Calculated properties

[DFT (r2SCAN)] Lu₂Ru₃Si₅ (P4/mnc, No. 128): unscreened free-carrier plasma energy ħω_p = 1.83 eV, minimum Drude plasma frequency over polarization directions = 1.44 eV, energy of the lowest-lying plasmon = 19.81 eV, solar absorptance of an opaque sample = 53 %, fraction of daylight transmitted by a 10-nm-thick film = 24 %, width of the hyperbolic frequency range = 0.00 eV
[DFT (r2SCAN)] BaMg₂Ti₂O₇ (Imm2, No. 44): ΔHf = -3.24 eV atom⁻¹
[DFT (r2SCAN)] Mg₃InN (Pm-3m, No. 221): distance between the nearest magnesium and nitrogen atoms = 2.18 Å, distance between the nearest magnesium and indium atoms = 3.08 Å
[DFT (r2SCAN)] Ra₃OsO₆ (I4/m, No. 87): computed bandgap energy = 0.00 eV
[DFT (r2SCAN)] In₅Sn (C2/m, No. 12): width of the hyperbolic frequency range = 0.00 eV, absorptive part ε2 of the interband dielectric function averaged from 800 to 2500 nm = 34
[r2SCAN+rVV10] Pd3AuBi6Sb2 (R-3): interband ε2 at 0.5 eV = 78, interband ε2 at 0.75 eV = 60, interband ε2 at 1 eV = 66, interband ε2 at 1.25 eV = 48, interband ε2 at 1.5 eV = 38, interband ε2 at 2 eV = 31
[r2SCAN+rVV10] BaPtSb (I4₁md, No. 109): N(EF) = 0.49 per eV per atom
[DFT (r2SCAN)] Hf₆C₅O (C2/m, No. 12): avg. Bader vol. (Hf) = 11.2 Å^3, avg. Bader vol. (C) = 13.9 Å^3, avg. Bader vol. (O) = 11.7 Å^3